Computed values

| compound | space group | functional | calculated direct band gap [eV] |
|---|---|---|---|
| InGa<sub>2</sub>P<sub>3</sub> | C2/m, no. 12 | DFT-HSE06 | 1.482 |
| CsRbGe<sub>2</sub>F<sub>6</sub> | Pm, no. 6 | DFT-HSE06 | 4.989 |